Simulation summary

Nb₆SnBi (space group #200) by GGA-PBEsol -> net magnetic moment μ 0.00 Bohr magnetons per atom
CsThCuAu₃ (space group #156) by r2SCAN meta-GGA -> atomic volume 28.2 Å³/atom
Mg₂PtSi (space group #194) by r2SCAN meta-GGA -> phonon-limited resistivity at 300 K along the most conductive direction (r2SCAN) 9.01 micro-ohm cm, r2SCAN electrical resistivity anisotropy ratio (max/min) 8.26, phonon-limited resistivity at 77 K from the Ziman formula (r2SCAN) 1.86 micro-ohm cm, r2SCAN relative temperature coefficient of the electron-phonon resistivity, d(ln ρ)/dT, at 300 K 0.38 % per K, Drude relaxation time at 300 K (r2SCAN) 18.0 fs, ħω_p (r²SCAN) 4.62 eV
δ′-NbN (space group P63/mmc) by r2SCAN meta-GGA -> formation energy from the elements -1.31 eV atom⁻¹ [expt.: NbN (hexagonal): formation enthalpy -55.9 kcal/mol (298 K)]